r2SCAN meta-GGA predicts that Y$_4$HfP$_5$ (I4/mmm, no. 139) has an elastic shear modulus of 71.2 GPa, a Young's modulus (Y) of 172 GPa, a Poisson ratio of 0.21, a volumetric mass density of 5.27 g/cm3, an incompressibility K of 99.8 GPa and a universal elastic anisotropy index of 0.44.

r2SCAN meta-GGA gives La$_6$AuIn$_2$ (P-62m, no. 189) a La 5d PDOS at E$_F$ (states/eV/La atom) of 1.01, a La 4f PDOS at E$_F$ (states/eV/La atom) of 0.12, an Au 5d PDOS at E$_F$ (states/eV/Au atom) of 0.058, an In 5s PDOS at E$_F$ (states/eV/In atom) of 0.048 and an In 5p PDOS at E$_F$ (states/eV/In atom) of 0.61.

r²SCAN+U predicts that FeP$_3$O$_{11}$ (C2/c, no. 15) has a compression modulus of 16 GPa.

r²SCAN+rVV10 predicts that Cs2TlScBr6 (R-3) has an energy separation ΔE to the next valence band of 0.53 eV.

r2SCAN meta-GGA gives TiV$_3$Al$_2$C$_2$ (P3m1, no. 156) an elastic shear modulus of 136 GPa, a Young's modulus (Y) of 325 GPa, a Poisson ratio of 0.19, a volumetric mass density of 4.71 g/cm3, an incompressibility K of 175 GPa and a universal elastic anisotropy index of 0.04.

r2SCAN meta-GGA predicts that Nb$_5$Ge (Cmmm, no. 65) has a bare Drude plasma energy of 3.75 eV, a minimum principal-axis bare plasma energy ħω_p,min of 3.29 eV, a lowest plasmon frequency of 20.98 eV, a LSPR quality factor −ε′/ε″ (λ = 633 nm) of 0.22, an α$_s$ (opaque sample) of 37 % and a luminous transmittance T$_{lum}$ for a 10 nm thin film of 19 %.

r2SCAN meta-GGA gives Y$_2$Pd$_2$Ga$_3$ (C2/m, no. 12) a 4p orbital population per Ga atom (occupied states) of 2.3 and a DOS-weighted average of E − E$_F$ over occupied Ga 4p states of -2.92 eV.

HSE06 hybrid DFT predicts that NaCdP (Pnma, no. 62) has a calculated band gap of 0.86 eV.

r2SCAN meta-GGA gives La$_2$Pt$_2$Ag (P4/mbm, no. 127) a nearest-neighbour bond length d(La–Pt) of 2.94 Å and a nearest-neighbour bond length d(Pt–Ag) of 3.08 Å.

r²SCAN+U predicts that CaLa$_2$FeO$_6$ (C2/m, no. 12) has an average QTAIM charge of Ca of 1.53 e, an average QTAIM charge of La of 2.13 e, an average QTAIM charge of Fe of 1.97 e and an average QTAIM charge of O of -1.29 e.

r2SCAN meta-GGA gives Pd$_2$AgGa$_6$ (C2/m, no. 12) a worst-axis ρ$_{0λ}$ of 15.2 ×10⁻¹⁶ Ω m².

r²SCAN+U gives CoAl$_2$TeO$_8$ (Cmmm, no. 65) a V/N of 9.4 Å3/atom.

r²SCAN+U gives MgMoF6 (R-3) a ratio of bulk to shear moduli (K/G) of 0.85, a P-wave velocity V$_P$ of 3.91 km/s, a transverse speed of sound of 2.64 km/s, an average sound velocity of 2.89 km/s, a Debye temperature of 363 K and a κ$_{ph}$,min of 0.91 W/m-K.

r²SCAN+rVV10 predicts that BaCa2PuCl8 (P2/m) has a calculated band gap of 0.43 eV.

r2SCAN meta-GGA gives α-strontium aluminate a mean Bader atomic volume of strontium of 17.6 Å³, a mean Bader atomic volume of aluminum of 3.5 Å³ and a mean Bader atomic volume of oxygen of 17.8 Å³.

r²SCAN+rVV10 predicts that C$_6$H$_{18}$CoHgN$_4$S$_5$Sb$_2$ (P-1, no. 2) has a Co-site V$_{zz}$ of -5.33 ×10²¹ V/m², an EFG asymmetry parameter η at the Co site of 0.29, a modulus of the cobalt nuclear quadrupole coupling e²Qq/h of 54.2 MHz and a highest-frequency Co NQR line of 11.5 MHz.

r2SCAN meta-GGA predicts that Y$_2$TiIr$_4$Ge$_3$ (P-4m2, no. 115) has a reflectance at a wavelength of 450 nm of 47 %, a reflectance at a wavelength of 550 nm of 46 %, a reflectance at a wavelength of 633 nm of 44 % and a reflectance at a wavelength of 650 nm of 44 %.

r2SCAN meta-GGA gives chursinite (Hg$_3$AsO$_4$) an elastic shear modulus of 15.2 GPa, a Young's modulus (Y) of 40.1 GPa, a Poisson ratio of 0.32, a volumetric mass density of 8.82 g/cm3, an incompressibility K of 35.1 GPa and a universal elastic anisotropy index of 1.9.

r2SCAN meta-GGA predicts that LaFe$_4$Ga$_8$ (I4/mmm, no. 139) has a shortest Fe–Fe distance of 2.54 Å, a nearest-neighbour bond length d(Fe–Ga) of 2.56 Å and a nearest-neighbour bond length d(La–Ga) of 3.06 Å.

r2SCAN meta-GGA predicts that Ra2SrPoO6 (R-3) has an electronic band gap at the r2SCAN level without SOC of 2.33 eV.

r2SCAN meta-GGA predicts that Y3Rh9Sn3Si2 (P-62m) has an ε$_2$^inter(0.5 eV) of 55, an ε$_2$^inter(0.75 eV) of 38, an ε$_2$^inter(1 eV) of 46, an ε$_2$^inter(1.25 eV) of 36, an ε$_2$^inter(1.5 eV) of 25 and an ε$_2$^inter(2 eV) of 20.

r2SCAN meta-GGA predicts that Rh$_2$(SeO$_3$)$_3$ (P6$_3$/m, no. 176) has a nearest-neighbour bond length d(Se–O) of 1.68 Å and a nearest-neighbour bond length d(Rh–O) of 2.00 Å.

r2SCAN meta-GGA predicts that bismuth orthoborate (Pna2$_1$, no. 33) has a modulus of the boron nuclear quadrupole coupling e²Qq/h of 3.03 MHz and a highest-frequency B NQR line of 1.52 MHz.

r2SCAN meta-GGA gives YSc$_2$Pd$_9$ (P4/mmm, no. 123) a colour parameter L* of 80, a CIE a* of -2, a yellowness (b*) of -8 and a C*$_{ab}$ of 9.

r2SCAN meta-GGA gives Pd$_5$AuSi (P4/mmm, no. 123) an elastic constant C$_{11}$ of 229 GPa, an elastic constant C$_{12}$ of 165 GPa, an elastic constant C$_{13}$ of 134 GPa, an elastic constant C$_{33}$ of 243 GPa, an elastic constant C$_{44}$ of 52.0 GPa and an elastic constant C$_{66}$ of 93.4 GPa.

r2SCAN meta-GGA gives AgRuO$_3$ (Pmmm, no. 47) a colour parameter L* of 65, a CIE a* of -1, a yellowness (b*) of -3 and a C*$_{ab}$ of 3.

r²SCAN+U predicts that SrLaVO$_4$ (I4mm, no. 107) has an electron DOS effective mass of 2.2 m_e, a N$_c$ at 300 K of 8.5e+19 cm^-3, an energy difference from the first conduction band to the next with the same spin of 0.88 eV, a hole effective mass m$_h$* of 9.4 m_e, a hole DOS effective mass of 12 m_e and an effective valence band density of states (300 K) of 1.1e+21 cm^-3.

r2SCAN meta-GGA gives La$_5$Y$_2$Mg (Fmm2, no. 42) an E$_{form}$ of -0.01 eV atom⁻¹.

r²SCAN+rVV10 predicts that La$_4$N$_2$TeSe$_2$ (C2/m, no. 12) has an energy separation ΔE to the next valence band of 0.11 eV.

r2SCAN meta-GGA predicts that LaMg$_2$Ga$_2$ (I4/mmm, no. 139) has a reflectance at a wavelength of 450 nm of 54 %, a reflectance at a wavelength of 550 nm of 57 %, a reflectance at a wavelength of 633 nm of 57 % and a reflectance at a wavelength of 650 nm of 57 %.

r2SCAN meta-GGA gives Sr2Ru2P2N (C2/m) a nearest-neighbour bond length d(Ru–N) of 1.91 Å, a nearest-neighbour bond length d(Ru–P) of 2.33 Å and a nearest-neighbour bond length d(Sr–N) of 2.73 Å.

r2SCAN meta-GGA gives YPd$_2$Sn$_2$ (P4/nmm, no. 129) (remark: metallic, and in good metals electrons carry most of the heat) a ratio of bulk to shear moduli (K/G) of 5.03, a P-wave velocity V$_P$ of 3.98 km/s, a transverse speed of sound of 1.58 km/s, an average sound velocity of 1.79 km/s, a Debye temperature of 191 K and a κ$_{ph}$,min of 0.51 W/m-K.